Computed values

| Formula | Space group | Theory | Remark | me* [m₀] |
|---|---|---|---|---|
| Rb2LaBiTe2S2 | P2/m | DFT-r2SCAN | doubtful | 0.26 |
| ordered Ga0.5Al0.5BAs2 | Amm2 | HISS+SOC | doubtful | 0.36 |
| Cd2MgZn3S6 | P1 | DFT-r2SCAN | - | 0.20 |
| Cu2CdGeSe2Te2 | C2 | DFT-HSE06 | - | 0.09 |
| Ba2AlO3Cl | P4/nmm | r²SCAN+D3(BJ) | - | 0.56 |
| LuAlBr5Cl | P1 | rVV10 | - | 0.55 |
| NaInBr4 | I-4 | WC | - | 1.14 |
| CdAl4As4S | R3m | DFT (LDA) | - | 0.12 |
| ordered CdGe0.5Si0.5As0.5P1.5 | P1 | DFT-PBEsol | doubtful | 0.10 |
| Hf2CN4 | P-3m1 | DFT-PBEsol | - | 1.08 |
| CsLiTe | Pnma | DFT-PBEsol | - | 0.28 |
| Be2Ge2P3Bi | C2 | DFT-HSE06 | - | 0.31 |
| ordered Sb2STe1.5Se0.5 | Pm | r²SCAN+D3(BJ) | - | 0.19 |
| KNa2BiBr6 | R3 | revTPSS | - | 1.46 |
| LaAl2LuO6 | P3m1 | mTASK | - | 0.43 |
| ordered Ge0.5Sn0.5SSe | Cm | HSE06+D3(BJ) | doubtful | 0.40 |